Calculated properties

formula; space group; system; functional; remark; result
monoclinic CdMgZnSSe2; No. 9; -1.5% uniaxial strain along [010]; MACE-MPA-0 (machine-learned potential); -; "strain-induced change in total energy 0.950 meV atom⁻¹; stress along the uniaxial loading direction (positive for tension) -0.799 GPa"
FrInO2; I-42d; +2% uniaxial strain along [100]; DFT-PBEsol; -; "strain-induced change in total energy 1.621 meV atom⁻¹; stress along the uniaxial loading direction (positive for tension) 1.280 GPa"
CaNb2O6; C2/m; -0.5% biaxial strain in the (001) plane; DFT-r2SCAN; -; "strain-induced change in total energy 0.468 meV atom⁻¹; direction-averaged in-plane stress σ_ip (positive for tension) -1.089 GPa"
monoclinic AlB2N3; No. 8; -1% uniaxial strain along [100]; rev-vdW-DF2; -; "strain-induced change in total energy 0.705 meV atom⁻¹; stress along the uniaxial loading direction (positive for tension) -2.398 GPa"
orthorhombic AlB2PAs2; No. 44; +2.4% uniaxial strain along [010]; DFT-r2SCAN; -; "strain-induced change in total energy 6.255 meV atom⁻¹; stress along the uniaxial loading direction (positive for tension) 5.271 GPa"
orthorhombic Sc2FeRuIn2; No. 38; +3.6% uniaxial strain along [100]; DFT-PBEsol; -; "strain-induced change in total energy 10.97 meV atom⁻¹; stress along the uniaxial loading direction (positive for tension) 5.650 GPa"
monoclinic Cs4Cu4Te3Se; No. 8; -1.5% uniaxial strain along [100]; PET-OMAD-S (machine-learned potential); -; "strain-induced change in total energy 0.448 meV atom⁻¹; stress along the uniaxial loading direction (positive for tension) -0.233 GPa"
wolframite-type ZnMoO4; -; -1.5% biaxial strain in the (100) plane; DFT-PBEsol; -; "strain-induced change in total energy 3.617 meV atom⁻¹; direction-averaged in-plane stress σ_ip (positive for tension) -3.600 GPa"
SiC; P3m1; -1.5% uniaxial strain along [11-20]; non-SCC DFTB (tight binding); -; "strain-induced change in total energy 3.436 meV atom⁻¹; stress along the uniaxial loading direction (positive for tension) -7.081 GPa"
stishovite (SiO2); -; -3% uniaxial strain along [100]; BKS (force field); -; "strain-induced change in total energy 11.34 meV atom⁻¹; stress along the uniaxial loading direction (positive for tension) -15.80 GPa"
Hf3Te2; I4/mmm; +1.5% biaxial strain in the (001) plane, other dimensions held; r2SCAN+D3(BJ); doubtful; strain-induced change in total energy 7.723 meV atom⁻¹
trigonal Pb2SnSTe2; No. 156; +1.6% biaxial strain in the (0001) plane, other dimensions held; vdW-DF3-opt2; -; "strain-induced change in total energy 4.598 meV atom⁻¹; direction-averaged in-plane stress σ_ip (positive for tension) 1.508 GPa"
h-MgO; P63/mmc; -0.75% biaxial strain in the (11-20) plane; DFT-r2SCAN; -; "strain-induced change in total energy 0.733 meV atom⁻¹; direction-averaged in-plane stress σ_ip (positive for tension) -1.529 GPa"
orthorhombic Hg2ZnSeTe2; No. 44; -1.2% uniaxial strain along [100]; r2SCAN+D3(BJ)+SOC; -; "strain-induced change in total energy 0.655 meV atom⁻¹; stress along the uniaxial loading direction (positive for tension) -0.580 GPa"
orthorhombic Bi2SiO5; No. 36; -3% uniaxial strain along [100], other dimensions held; DFT-r2SCAN; -; "strain-induced change in total energy 5.220 meV atom⁻¹; stress along the uniaxial loading direction (positive for tension) -4.072 GPa"
hexagonal K2HfH6; No. 189; +1.5% biaxial strain in the (0001) plane, other dimensions held; DFT-PBEsol; -; "strain-induced change in total energy 1.559 meV atom⁻¹; direction-averaged in-plane stress σ_ip (positive for tension) 1.315 GPa"
trigonal ordered In0.5Al0.5N; No. 156; +1.5% uniaxial strain along [0001], other dimensions held; DFT-PBEsol; -; "strain-induced change in total energy 2.588 meV atom⁻¹; stress along the uniaxial loading direction (positive for tension) 4.616 GPa"
Fr2LuAgBr6; Fm-3m; -1.5% uniaxial strain along [110]; DFT-r2SCAN; -; "strain-induced change in total energy 0.686 meV atom⁻¹; stress along the uniaxial loading direction (positive for tension) -0.427 GPa"
InAl2NAs2; P3m1; +3% biaxial strain in the (0001) plane; DFT-PBEsol; -; "strain-induced change in total energy 17.82 meV atom⁻¹; direction-averaged in-plane stress σ_ip (positive for tension) 4.620 GPa"
GaAl4P2As3; I-4m2; +0.75% uniaxial strain along [110]; DFT-r2SCAN; -; "strain-induced change in total energy 0.339 meV atom⁻¹; stress along the uniaxial loading direction (positive for tension) 0.667 GPa"
monoclinic CdHgSTe; No. 8; +2.4% shear strain between [010] and [001]; optB88-vdW; -; "strain-induced change in total energy 0.756 meV atom⁻¹; shearing stress 0.286 GPa"
triclinic AgCuCdSnSeS3; No. 1; -1.5% biaxial strain in the (010) plane; DFT (LDA); -; "strain-induced change in total energy 2.266 meV atom⁻¹; direction-averaged in-plane stress σ_ip (positive for tension) -1.077 GPa"
trigonal CsYSnCl6; No. 149; -0.75% biaxial strain in the (0001) plane; mBEEF; -; "strain-induced change in total energy 0.493 meV atom⁻¹; direction-averaged in-plane stress σ_ip (positive for tension) -0.234 GPa"
monoclinic InGaSTe; No. 6; -2% biaxial strain in the (001) plane; DFT (LDA); -; "strain-induced change in total energy 3.377 meV atom⁻¹; direction-averaged in-plane stress σ_ip (positive for tension) -1.115 GPa"